At the vdW-DF3-opt2 level, a Pt4AuCu(110) slab (P4/mmm, tetragonal) (3.9 Å thick film) shows an electron work function of 5.9 eV. According to hybrid DFT (HSE06), a sheet of TiSn2TaS8 (remark: doubtful) has an electron work function of 5.7 eV. According to r2SCAN+SOC, the (100) surface of Ir3Zn7 (C2/m) (20.0 Å film) has an electron work function of 4.8 eV. At the DFT (PBEsol) level, a Fe2Pd8Au(100) slab (C2/m, monoclinic) (13.2 Å thick film) shows an electron work function of 4.6 eV.